Calculations on anatase TiO2 with 4 V for Ti and 1 Ti vacancy in 12 formula units (lowest arrangement found, stress-free, space group P1) with r2SCAN+rVV10 (remark: not checked against measurements) yield an effective coordination number of V of 4, a maximum V displacement from the ideal position of 0.32 Å and a maximum O displacement from the ideal position of 0.38 Å.